Simulation summary

At the rev-vdW-DF2 level, the band of the bend of CH bonded to two C (mixed with the bend of CH bonded to two C and Cu; the 7th highest in wavenumber of 8 such; one mode per cell) at the reacting site after the step aniline → NHPh* + H* (aniline dissociates at a bond to H) on bare Cu(111) (0.9 nm² cell) (remark: not checked against measurements; the product may have lower forms) shows an out-of-plane IR intensity per cell of 0.4 km/mol.
According to rev-vdW-DF2//r2SCAN+rVV10, the reaction MoCl5 → MoCl4* + Cl* at a full inhibitor layer of acetic acid (bound by AcOH + OH* → C2H3O2* + H2O; 3.9 per nm²) on a-Ta<sub>2</sub>O<sub>5</sub> with a surface OH coverage of 4.7 per nm² (1.27 nm² surface unit cell) (remark: not checked against measurements; one patch of a glass that a learned potential made; the reference layer relaxed to a lower form; the slab has a lower form) has a reaction energy before product desorption, relative to the separated reactants of -0.55 eV.
According to PBEsol + Boltzmann transport, tetragonal CaCu<sub>2</sub>Si<sub>2</sub> (I4/mmm) (remark: the same calculation in r2SCAN missed its lab check) has a phonon-limited electron mean free path at 295 K along the a axis, calculated as ρλ divided by the phonon-limited resistivity of 14.7 nm, an EMFP at 295 K, ∥ c (ρλ product / phonon-limited resistivity) of 14.5 nm, a λ<sub>e</sub> along a (current-weighted, T = 295 K) of 15.4 nm and a current-weighted electron MFP along c at 295 K of 15.0 nm.
According to r2SCAN-D4//PBE0-D3(BJ), the gas-phase reaction Mo(CO)5(SMe2) → Mo(CO)5 + Me2S (remark: this method missed its lab check) has a bond dissociation energy at 298 K (as an enthalpy) of 134.0 kJ mol⁻¹.